First-principles data

## GaCu₂Ni₃ [P3̄m1, #164], platinum dopant on a copper site (Pt_Cu), 1-in-12 replacement
HSE06 results
density of states within about 0.4 eV of the Fermi energy: 0.284 states/eV per atom

## Mo₄W₃Ta [Pmmm, #47], rhenium dopant on a tungsten site (Re_W) (site 2 of 2), 1-in-12 replacement
GGA-PBEsol results
density of states within about 0.4 eV of the Fermi energy: 0.493 states/eV per atom

## LaSr₂F₈ [Immm, #71]
r2SCAN+SOC results
density of states within about 0.4 eV of the Fermi energy: 0.461 states/eV per atom

## AgPdSrGe₂ [I4̄m2, #119], indium dopant on a palladium site (In_Pd), 1-in-5 replacement
HSE06 results
density of states within about 0.4 eV of the Fermi energy: 0.325 states/eV per atom

## La5Pb3Sb [P63/mcm]
vdW-DF3-opt1 results
density of states within about 0.4 eV of the Fermi energy: 0.871 states/eV per atom

## Mo₅WC₃ [Cm, #8], neutral carbon vacancy defect (Vac_C) (next to 4 Mo and 2 W), cell size N_atoms = 36
r2SCAN+SOC results
density of states within about 0.4 eV of the Fermi energy: 0.472 states/eV per atom

## Ag₃Ca₅ [Fmmm, #69], neutral antisite calcium on the silver sublattice (Ca_Ag) (9-fold site), cell size N_atoms = 32
GGA-PBEsol results
density of states within about 0.4 eV of the Fermi energy: 0.764 states/eV per atom

## Ru4Rh3Co5 [P3m1]
r2SCAN+rVV10 results
density of states within about 0.4 eV of the Fermi energy: 1.033 states/eV per atom
electron spin polarization in an energy window around EF: -8.72 %
maximum site-projected spin moment: 2.077 Bohr magnetons

## PdZrMg [P31m, #157]
HSE06 results
remark: doubtful: the average over energy may be far from the value at the Fermi level itself, and can even change the other way
density of states within about 0.4 eV of the Fermi energy: 0.664 states/eV per atom

## Zn₄PtBa [Pmma, #51], neutral zinc vacancy defect (Vac_Zn) (site 2 of 3), cell size N_atoms = 24
r²SCAN results
density of states within about 0.4 eV of the Fermi energy: 0.446 states/eV per atom

## VSe₅ [Cmcm, #63]
r2SCAN+SOC results
remark: doubtful: the k-mesh, or the interpolation on it, may be too coarse
density of states within about 0.4 eV of the Fermi energy: 0.188 states/eV per atom

## Pd3Au3InSb [Pm]
LDA results
density of states within about 0.4 eV of the Fermi energy: 0.423 states/eV per atom

## Ni₂Co₇Hf₃ [C2/m, #12], neutral antisite cobalt on the hafnium sublattice (Co_Hf) (20-fold site), cell size N_atoms = 36
GGA-PBEsol results
density of states within about 0.4 eV of the Fermi energy: 1.276 states/eV per atom
electron spin polarization in an energy window around EF: -35.41 %
total spin magnetic moment of the cell: 21.36 Bohr magnetons
maximum site-projected spin moment: 1.777 Bohr magnetons

## SnZnNbTi [Pmmm, #47]
optPBE-vdW results
density of states within about 0.4 eV of the Fermi energy: 0.542 states/eV per atom

## Pd₂HfTe₆ [P3̄m1, #164], molybdenum dopant on a palladium site (Mo_Pd), 1-in-8 replacement
r2SCAN+D3(BJ) results
density of states within about 0.4 eV of the Fermi energy: 0.431 states/eV per atom

## Au4CuInSn6 [P1], neutral Sn vacancy (next to 4 Au and 2 Cu), 24-atom cell
GGA-PBEsol results
density of states within about 0.4 eV of the Fermi energy: 0.416 states/eV per atom

## Mo3Ir [Pm-3n], Cu substituting for Ir, 1 in 8
optB88-vdW results
density of states within about 0.4 eV of the Fermi energy: 1.024 states/eV per atom

## InAlMg₆Sr [P4mm, #99]
AM05 results
density of states within about 0.4 eV of the Fermi energy: 0.422 states/eV per atom

## Sn₄S₅ [I4/m, #87]
GGA-PBEsol results
density of states within about 0.4 eV of the Fermi energy: 0.393 states/eV per atom

## Si5C3 [P3m1]
LDA results
density of states within about 0.4 eV of the Fermi energy: 0.208 states/eV per atom

## WZrPdSe₆, antimony dopant on a selenium site (Sb_Se) (site 4 of 6) in a sheet, 1-in-18 replacement
LDA results
density of states within about 0.4 eV of the Fermi energy: 0.291 states/eV per atom

## Mo₃NbTi₄C₄ [R3m, #160], neutral carbon vacancy defect (Vac_C) (next to 2 Mo, 1 Nb and 3 Ti), cell size N_atoms = 24
HSE06 results
density of states within about 0.4 eV of the Fermi energy: 0.528 states/eV per atom

## Ge₄Si₁₁C [Pm, #6], neutral silicon vacancy defect (Vac_Si) (site 8 of 11), cell size N_atoms = 32
HSE06 results
density of states within about 0.4 eV of the Fermi energy: 0.112 states/eV per atom

## Al₂GaAu₃ [P2₁/m, #11]
LDA results
density of states within about 0.4 eV of the Fermi energy: 0.269 states/eV per atom

## AlCo₃Zr₂ [P6₃/mmc, #194], platinum dopant on a cobalt site (Pt_Co), with 5.56% platinum
optB88-vdW results
remark: doubtful: the average over energy may be far from the value at the Fermi level itself, and can even change the other way
density of states within about 0.4 eV of the Fermi energy: 0.955 states/eV per atom

## In₆Co [P4/mmm, #123], gallium dopant on an indium site (Ga_In) (site 1 of 3), 1-in-24 replacement
LDA (VWN) results
density of states within about 0.4 eV of the Fermi energy: 0.615 states/eV per atom

## In₃AgIr₂Y₃ [P31m, #157]
HSE06 results
density of states within about 0.4 eV of the Fermi energy: 0.473 states/eV per atom

## InZn₂₃Ru₄ [Cmmm, #65]
GGA-PBEsol results
density of states within about 0.4 eV of the Fermi energy: 0.367 states/eV per atom

## NiCoLaAs₂ [Cmme, #67], phosphorus dopant on an arsenic site (P_As) (4-fold site), 1-in-12 replacement
r2SCAN-L results
density of states within about 0.4 eV of the Fermi energy: 0.608 states/eV per atom

## Ir₂Hf₂Ca [I4/mmm, #139]
BEEF-vdW results
density of states within about 0.4 eV of the Fermi energy: 0.605 states/eV per atom

## Cu3BiSe4 [Pmn21], Cd substituting for Cu (site 1 of 2), 1 in 12
HSE06 results
density of states within about 0.4 eV of the Fermi energy: 0.320 states/eV per atom

## IrZr₃N [Cmcm, #63], neutral iridium vacancy defect (Vac_Ir), cell size N_atoms = 30
HSE06 results
density of states within about 0.4 eV of the Fermi energy: 0.457 states/eV per atom